the reaction (CH3)2NNH2* → CH3N(CH2)NH2* + H* on Mo(110) precovered with 8.0 Cl per nm², 1.12 nm² cell
functional: rev-vdW-DF2
remark: this method missed its lab check on clean surfaces' barriers; the barrier may be too high, as the path starts above the reactants' lowest state
transition-state energy referenced to the vapor-phase reactant: 0.56 eV
ΔETS relative to the clean surface (gas-phase reference for both): 1.85 eV